Computed values

Crystal & Symmetry & Case & Method & Remark & Result \\
\hline
OH-terminated monoclinic ZrO₂(1̄11) (4.5 bridging OH nm⁻²) & - & band of the bend of OH bonded to two Zr (the lower in wavenumber of 2 such; one mode per cell) at the reacting site before the step O-H* + MoO2Cl2 → O-MoO2Cl* + HCl, lateral cell size 1.3 nm² & r²SCAN+rVV10 & such values missed their lab check in r2SCAN+rVV10 & band position (harmonic approximation) 710 cm⁻¹; harmonic frequency with H replaced by D 520 cm⁻¹ \\
the reaction SiF2N(CH3)2* → SiFN(CH3)2* + F* on Si-terminated tetragonal WSi2(112) & - & - & harmonic transition-state theory on rev-vdW-DF2 & this method missed its lab check on barriers; a lower minimum than the products' lies just after the saddle & 300 °C reverse rate constant per site at unit coverages, log10(k/s⁻¹) 9.5 \\
Hf(OMe)4 adsorbed on bare β-Mo2N(001) & - & associative (non-dissociative) adsorption at 0.69 nm⁻² & rev-vdW-DF2 & the same calculation in r2SCAN+rVV10 missed its lab check; counts from the monomer, though the vapour can be largely dimers; the surface is metastable, as it has a lower form & E_ads (negative for stable adsorption) -3.74 eV \\
AlZr₃ & Pm3̄m, cubic & interstitial Zr & DFT (r2SCAN) & not checked against measurements; its lowest form is Zr on Al's site plus Al interstitial & volume of migration -3.7 Å3; harmonic transition state theory (hTST) attempt frequency 1.3 THz; modulus of the transition state's imaginary vibrational frequency 1.4 THz \\
B-substituted 3C-SiC (F-43m, 0.926% of the C sublattice, dopant concentration 4.5×10²⁰ cm⁻³) & - & neutral dopants in a periodic supercell, undoped r2SCAN lattice parameters, without SOC & LAK on r²SCAN geometries & not checked against measurements; its carriers are neither clearly free nor bound; the valence band edge is ill-defined & calculated ⟨E⟩ − E_v of the majority-spin impurity band in the bandgap 0.08 eV; calculated low-energy edge of the spin-majority impurity band (IB) in the forbidden gap, measured from the VB top 0.04 eV; calculated majority-spin in-gap impurity band maximum above the valence band edge 0.13 eV; occupancy of the majority-spin in-gap impurity band 95 %; degree of localisation on B of the majority-spin impurity band in the gap 11 %; combined contribution of the sites adjacent to the B dopant to the spin-majority defect band in the gap 11 % \\
reaction CrO₂Cl₂⁺(g, rearranged) → CrO₂Cl(g) + Cl⁺(g) & - & - & ωB97M-V//ωB97X-D3(BJ) & not checked against measurements; unsure, as CCSD(T) disagrees; the double hybrid and the other functionals disagree & dissociation energy at 0 K 4.52 eV \\
amorphous In-Ga-Zn oxide (In:Ga:Zn = 4:2:3) & - & In atom (bonded to 6 O; 3.28 Å from the defect) at interstitial H (charge -1; as a hydroxyl; nearest metals In at 2.4 Å, In at 2.5 Å, Ga at 2.9 Å, Ga at 2.9 Å and In at 3.1 Å) & DFT (r2SCAN) & such values missed their lab check, which had only other elements; a learned potential made the glass; it may ionize in a larger cell; metals trap two of the electrons, and in HSE06 such forms are almost never as stable as charge +1; includes a lasting rearrangement of the glass & ¹¹⁵In NQCC (C_Q) 199 MHz; EFG asymmetry parameter η 0.82 \\
NH₃⁺ + LaCl₃ + 2e⁻ fragmentation channel of gas-phase LaCl₃(NH₃) under electron impact & - & - & CCSD(T)//ωB97X-D3(BJ) & not checked against measurements & thermochemical reaction threshold ΔE(0 K) 11.37 eV \\
Si(111) surface capped with one H per outermost atom and then modified by adding HCl at an areal density of 2.6 nm⁻² & - & recoil ejection of H from the surface, 1.15 nm² slab at 0 K, H launched along the outward normal from 0.70 Å below the top atom, 1 bond to substrate Si & r²SCAN molecular dynamics & this method missed its lab check on differences between elements' cohesive energies & threshold recoil energy 3.68 eV; ratio of threshold recoil energy to frozen-atom removal energy 1.02 \\
SiO₂ on a Si(110) substrate & - & Si dangling bond (backed by three Si, a centre of the Pb family) near the interface, 0.8 Å into the Si from interface 2, total charge 0, reaction: Si• + H2 → Si-H + H & RPBE & one path at one site in one model; the released atom ends up bonded, not free; the same calculation in HSE06 missed its lab check & energy of the initial state with respect to the neutral dangling bond plus free H₂ 0.46 eV; saddle-point energy relative to the neutral dangling bond and H₂ at infinite separation 1.36 eV; energy of the final state with respect to the neutral dangling bond plus free H₂ 1.10 eV; ΔE(∞), reactants and products each at infinite separation 1.48 eV \\
the reaction Al(CH3CH(CH2)CH3)2(acac)* → Al(CH3CH(CH2)CH3)2* + acac* on Al-terminated θ-CuAl2(001) & - & acac: acetylacetonate & rev-vdW-DF2 & this method puts whole depositions too far uphill; the surface itself rearranges & reaction energy at infinite separation of the adsorbed species 0.34 eV \\
ligand-elimination step Rh(CH₂CHCH₂)* + O* → Rh* + CH₂CHCH₂O* on Rh(111) & - & - & optB88-vdW//rev-vdW-DF2 & the same calculation in rev-vdW-DF2 missed its lab check; the saddle is only one stage's, and another may be higher; DFT didn't follow the whole path & activation energy relative to the separately adsorbed reactants 1.68 eV \\
Cu₂O(100) model of the Cu native oxide, with 5.6 bridging OH sites per nm² & - & reaction Zr(NMe2)4 → Zr(NMe2)3* + NMe2* (with further changes of bonds; Zr(NMe2)4 = tetrakis(dimethylamido)zirconium), lateral cell area: 1.43 nm² & r²SCAN+rVV10 & this method missed its lab check on barriers; crowded by its periodic images; the saddle may be that of another motion & energy of the transition state with respect to the separated reactants -1.25 eV \\
amorphous HfO2 with 6.7 OH per nm² & - & reaction MoO2Cl2 → MoO2Cl* + Cl* at a full inhibitor layer of butanethiol (bound by BuSH + OH* → C4H9S* + H2O; 3.3 per nm²), less one molecule per cell,, 1.19 nm² cell & rev-vdW-DF2//r²SCAN+rVV10 & not checked against measurements; from a constrained structure, not a true saddle; one patch of a glass that a learned potential made & energy of the transition state with respect to the separated reactants -0.86 eV; activation barrier relative to the adsorbed state 0.13 eV; inhibitor-induced shift in transition-state energy (inhibited minus uninhibited surface, each at its best site) 0.48 eV \\
Ba2N & R-3m & r2SCAN structure & PBEsol + Boltzmann transport with a constant mean free path & the same calculation in r2SCAN missed its lab check; without dispersion, so weakly bound layers or chains may lie too far apart; so anisotropic that a polycrystal's value can lie far from the mean & n_H(295 K) from the magnitude of the mean Hall coefficient 0.871 ×10²² cm⁻³; μ_H/λ at 295 K (mean free path λ in nm) 2.15 cm²/(V s) \\
CH₃CH(CH₂)CH₃ group transfer from adsorbed Al(CH₃CH(CH₂)CH₃)F₂ to the Al-terminated Al₃Ti(110) surface leaving adsorbed AlF₂ & - & - & harmonic transition-state theory on optB88-vdW//rev-vdW-DF2 & the same calculation in rev-vdW-DF2 missed its lab check on barriers; an earlier saddle may be higher; no saddle was found on the path & log10 k_fwd (s⁻¹) at 200 °C 7.8; log10 k_fwd (s⁻¹) at 300 °C 8.9; log10 k_fwd (s⁻¹) at 400 °C 9.7; 300 °C reverse rate constant per site at unit coverages, log10(k/s⁻¹) 13.0; log10 of the reactive sticking probability at 300 °C 0.0 \\
low-density amorphous structure of InGaZnO₄ at 5.24 grams per cubic centimetre & - & O atom (bonded to 1 In, 1 Ga and 1 Zn at 1.84 to 2.07 Å), defect-free, melt-quenched sample 8 & LAK on r²SCAN geometries & such values missed their lab check; a learned potential made the glass & ¹⁷O quadrupole coupling constant (C_Q) 4.30 MHz \\
pristine tungsten (110) substrate & - & O atom (bonded to 3 W of the surface) of reacted NO (split into N (on W) and O (on W)), at a coverage of 0.88/nm² & r²SCAN on r²SCAN+rVV10 geometries & other products may be lower & net Bader charge of the oxygen atom in the ground state -1.16 e; O Bader charge (core-hole state, incl. hole charge) -0.78 e; screening electrons gained by the adsorbate with the core hole (Bader count, which overstates charge transfer) 0.62 \\
an O vacancy holding one H in amorphous In-Ga oxide (In:Ga = 3:1) & - & charge +1, with H bonded to Ga at 1.56 Å, In at 2.33 Å, and 2.52 Å from the nearest O & DFT (r2SCAN) & a learned potential made the glass; this method's wavenumbers just missed their lab check & wavenumber of the stiffest harmonic H mode 1872 cm⁻¹; Bader atomic charge of H -0.43 e \\
bare Mo(110) & - & reaction Mo(C6H6)2 → C12H11Mo* + H* (by C-H scission), 1.12 nm² cell & optB88-vdW//r²SCAN+rVV10 & r2SCAN+rVV10 missed its lab check on barriers; a structure isn't fully relaxed; crowded by its periodic images & energy of the transition state with respect to the separated reactants -2.63 eV \\
NH₃⁺ + NiCl₂ + 2e⁻ fragmentation channel of gas-phase NiCl₂(NH₃) under electron impact & - & - & CCSD(T)//ωB97X-D3(BJ) & not checked against measurements & thermochemical reaction threshold ΔE(0 K) 11.37 eV \\
the gas-phase dissociative ionization e⁻ + MoCp2(NH2)2 → MoCp(NH2)2 + Cp⁺ + 2 e⁻ & - & - & ωB97M-V//ωB97X-D3(BJ) & not checked against measurements; a ground state's spin is unsure & thermochemical reaction threshold ΔE(0 K) 10.63 eV \\
elementary step Ti(NH)F₂* → TiF₂* + NH* on TiN(100) with mixed N/Ti termination & - & - & optB88-vdW//rev-vdW-DF2 & this method puts whole depositions too far uphill & reaction energy at infinite separation of the adsorbed species 1.66 eV \\
an adatom of F on free-standing monolayer 1T-HfS2 & - & - & r²SCAN+rVV10 & the same atoms are lower as another defect; such values missed their lab check & E(1+/1−) - E_VBM 0.03 eV; E_CBM - E(1+/1−) 1.59 eV; vacuum-referenced (+1/-1) charge transition level -6.67 eV \\